amorphous indium gallium zinc oxide with an atomic ratio of In:Ga:Zn = 2:1:1, Zn atom (bonded to 4 O; 3.69 Å from the defect) at interstitial H (charge -1; as H on metal; nearest metals In at 1.7 Å, Zn at 2.3 Å, Ga at 3.0 Å, In at 3.4 Å and In at 3.4 Å) / LAK on r2SCAN geometries (remark: such values missed their lab check; a learned potential made the glass; usually not the lowest form at this charge) / ⁶⁷Zn quadrupolar coupling constant C_Q: -24.0 MHz
otherwise uncovered silicon (001) surface with 2×1 periodicity, reaction AlCl2* → AlCl* + Cl* (decomposition of an adsorbed fragment; the group's Cl moves to a surface Si atom that is two bonds from its site, and its Al atom bonds to a surface Si atom that is three or more bonds from its site) at the two atoms of one dimer (Si-AlCl2 and Si-Cl), surface cell area 2.36 nm² / rev-vdW-DF2//r2SCAN+rVV10 (remark: not checked against measurements; the initial surface has a lower form; the surface rearranged as it relaxed) / ΔE_rxn: 0.04 eV / reaction energy to the product, at the best site found: -0.64 eV
HfZrO4 (hafnium zirconate) (space group Pc, monoclinic), cobalt interstitial migration, an ordered alloy, path: the lowest for long-range travel along one line, charge +3 / HSE (remark: a change of spin could lower the barrier; a rival form or path lies close; the supercell may bias an open shell's anisotropy; not checked against measurements) / strain derivative of the migration barrier for biaxial strain in the (001) plane (tensile positive): -23 meV/% / strain sensitivity of the diffusion (migration) barrier, ∂Em/∂ε, uniaxial stress along [100], tension positive: 2 meV/%
the gas-phase reaction PF2 → PF + F / a collision-limit estimate on ωB97M-V//PBE0-D3(BJ) (remark: not checked against measurements) / log10 of an upper bound on the high-pressure rate constant in s⁻¹ at 200 °C: -39.4 / log10 of an upper bound on the high-pressure rate constant in s⁻¹ at 300 °C: -29.7 / log10 of an upper bound on the high-pressure rate constant in s⁻¹ at 400 °C: -22.9
transition state of the gas-phase reaction Al(CH3CH(CH3)O)(CH3)2 + Si(NH2)4 → Al(CH3)2(NH2) + Si(NH2)3(OCH(CH3)2), singlet path, step 2 of 2; second reactant: a molecular model of an amino group; surface modeled: silicon nitride / ωB97X-D3(BJ) / imaginary frequency magnitude: 52 cm-1 / Σq_Hirshfeld (atoms of reactant 1): -0.01 e
monoclinic zirconium(IV) oxide (space group P21/c, monoclinic), calcium interstitial migration, path: the lowest for long-range travel within one plane, charge +2 / GGA-PBEsol (remark: not checked against measurements) / migration barrier: 2.02 eV
NH2 on am-SiO2 with a surface Si-CH3 concentration of 4.1×10¹⁴ cm⁻², adsorbed without dissociation, 0.69/nm² / HSE06-D3//r2SCAN+rVV10 (remark: not checked against measurements; one small patch, and a learned potential made the glass) / adsorption energy (negative if bound): -0.37 eV
TiNCl adsorbed on the N/Ti termination of TiN(100) / optB88-vdW//rev-vdW-DF2 (remark: the same calculation in rev-vdW-DF2 missed its lab check) / E_f (vs. Ti(s), HCl(g), NH3(g), H2(g)): -2.01 eV
gaseous TiCl3(NH2), name: amidotrichlorotitanium / B2GP-PLYP-D3(BJ)//ωB97X-D3(BJ) (remark: not checked against measurements) / IE_v: 10.44 eV / adiabatic IP: 9.76 eV / EA_vert: 1.52 eV / adiabatic EA: 2.06 eV / anion vertical detachment energy: 2.46 eV
NiSi(010)/N/NiSi(010) sandwich (MnP-type NiSi, 7 N atoms per nm²), bottom-up layer sequence, 0° between close-packed rows / r²SCAN (remark: an idealized interface) / mean net Bader charge on interlayer N: -2.30 e / closest N-Si approach: 1.76 Å / closest N-Ni approach: 2.19 Å
3-layer stack of GaS in AbbA BccB AbbA stacking, site letters run upward through the stack, cations lowercase and anions uppercase / optB86b-vdW (remark: not checked against measurements) / site-averaged electrostatic potential difference φ_2 − φ_1 (layers indexed bottom to top): -9.0 mV / site-averaged electrostatic potential difference φ_3 − φ_2 (layers indexed bottom to top): 9.0 mV
one Mn atom on substrate-free graphene with a hexagonal six-atom vacancy whose 6 undercoordinated edge atoms are exchanged for N, as adsorbed / r2SCAN+rVV10 (remark: the spin state depends on the k-mesh) / μ_Mn (Hirshfeld): 4.73 μB / total magnetic moment: 4.55 μB
gaseous Co(MeCp), name: (methylcyclopentadienyl)cobalt / binary-encounter-Bethe (BEB) theory on Hartree-Fock orbitals with an ωB97M-V threshold (remark: not checked against measurements; Hartree-Fock's electronic state may differ from DFT's) / total electron ionization (EI) cross-section maximum: 17.1 Å² / electron energy at the ionization cross section maximum: 80 eV
reaction Rh(C2H4)2(acac)(g) + 5/2 H2(g) → Rh(s) + 2 C2H4(g) + 2 CO(g) + 3 CH4(g), acac: acetylacetonate / ωB97M-V with measured sublimation enthalpies (remark: this method missed its lab check) / reaction enthalpy at 298 K: -1.26 eV
an O vacancy in amorphous In-Ga oxide (In:Ga = 1:2), 180-atom sample no. 5 / HSE06 (relaxed in HSE06) + transition-state theory with r2SCAN prefactors (remark: a learned potential made the glass; not checked against measurements) / lg(D / cm² s⁻¹) at 100 °C, Fermi level at EC, with trapping at charge 0: -16.9 / lg(D / cm² s⁻¹) at 200 °C, Fermi level at EC, with trapping at charge 0: -13.7 / lg(D / cm² s⁻¹) at 300 °C, Fermi level at EC, with trapping at charge 0: -11.7 / lg(D / cm² s⁻¹) at 400 °C, Fermi level at EC, with trapping at charge 0: -10.3
Ru(Me-amd)2 adsorbed on Al-terminated RuAl(100), Me-amd: N,N'-dimethylacetamidinate / RPBE//rev-vdW-DF2 (remark: the same calculation in rev-vdW-DF2 missed its lab check) / E_f (vs. Ru(s), CH4(g), NH3(g), H2(g)): 10.43 eV
gaseous FeOF2⁻, sextet, anion of: difluorooxoiron / ωB97X-D3(BJ) / internuclear separation R(Fe–O): 1.684 Å / Fe–F interatomic distance (central atom to ligand): 1.869 Å / fluorine–iron–fluorine angle: 111 degrees / angle between the Fe–F and Fe–O bonds: 125 degrees
monoclinic hafnium(IV) oxide, N_O-C_O pair, charge +2, spin 1/2, on the O site with 3 Hf at a mean 2.08 Å and the O site with 3 Hf at a mean 2.08 Å, about C1 symmetry, nucleus: O with 4 Hf at 2.12 to 2.25 Å, 2.59 Å from the atom with the most spin / PBEsol on HSE06 geometries / Fermi contact hyperfine coupling a_iso of ¹⁷O: -11.7 MHz / uniaxial hyperfine constant b of the oxygen-17 nucleus (A∥ = a + 2b): -2.92 MHz / ¹⁷O nuclear quadrupole coupling e²Qq/h: -0.88 MHz / net spin within the atom's Voronoi cell: 0.024 electrons
Ag (space group Fm-3m), (100) surface, 16.4 Å slab, relaxed in the 1×1 cell, cut between atomic planes 2.05 Å apart, for the Ag atom 2.00 Å below the outermost atom / r²SCAN / outward displacement from the ideal bulk position: -0.01 Å / in-plane shift Δr∥ from the bulk lattice site: 0.00 Å / net Bader charge: 0.02 e / nearest-neighbour Ag-Ag distance: 2.868 Å
outward diffusion of O at the Si-terminated MnP-type RhSi(011) surface, axes b < a < c, 1.3 O atoms/nm², from its most stable site up to 2.15 Å deep to that on the surface / BEEF-vdW + harmonic transition-state theory on rescaled rev-vdW-DF2 geometries and vibrations (remark: not checked against measurements) / rate constant at 200 °C expressed as log₁₀(k/s⁻¹): 5.0 / rate constant at 300 °C expressed as log₁₀(k/s⁻¹): 6.4 / rate constant at 400 °C expressed as log₁₀(k/s⁻¹): 7.4
amorphous indium gallium zinc oxide with an atomic ratio of In:Ga:Zn = 1:2:1, Zn atom (bonded to 5 O; to 4 O without the defect; 3.97 Å from the defect) at an O vacancy holding one H (charge -1; as H on metal; the missing O was bonded to 3 Ga; nearest metals Ga at 1.4 Å, Zn at 2.0 Å, Ga at 2.3 Å, Zn at 3.0 Å and Ga at 3.2 Å) / r²SCAN (remark: not checked against measurements; a learned potential made the glass; metals trap two of the electrons, and in HSE06 such forms are almost never as stable as charge +1; without the cell's charged background, about 0.2 eV higher per unit of positive charge; with the core hole its sign may differ) / ΔEB(Zn 1s, initial state) with respect to the pristine-film Zn average: -0.58 eV / Zn 1s binding energy shift in the initial-state approximation, relative to the same atom without the defect: -0.68 eV
zinc-blende GaSb (space group F-43m), interstitial C / r2SCAN+rVV10 with HSE06 band edges (remark: an unsure finite-size correction; a lower state may be missing; not converged with the cell's size) / zero-phonon transition energy for hole capture by the q = -1 defect: 0.65 eV
a-InGaZnO4 model prepared by cooling at 3 K/ps, O atom (bonded to 1 Ga and 2 Zn; to 1 In, 1 Ga and 2 Zn without the defect; 2.63 Å from the defect) at an O vacancy (charge 0; the missing O was bonded to 1 Ga and 2 Zn; nearest metals Zn at 1.5 Å, Ga at 1.7 Å, Zn at 1.9 Å, Zn at 3.2 Å and Zn at 3.5 Å) / r²SCAN (remark: not checked against measurements; a learned potential made the glass; with the core hole its sign may differ) / ΔEB(O 1s, initial state) with respect to the pristine-film O average: 0.42 eV / O 1s binding energy shift in the initial-state approximation, relative to the same atom without the defect: -0.20 eV
BH3 + F → BH2 + HF reaction with all species adsorbed on Mo(321) / RPBE//rev-vdW-DF2 (remark: not checked against measurements) / reaction energy with each species adsorbed separately: 1.39 eV